With PBEsol at r²SCAN's lattice, we obtain for interstitial H next to interstitial N in wurtzite AlN (space group P63mc) (charge -2, Cs symmetry) a mean H–Al distance over 2 neighbors of the defect H atom in a 72-site cell with one k-point of 1.764 angstrom and a N-N bond distance at the defect in a 72-site cell with one k-point of 1.537 angstrom.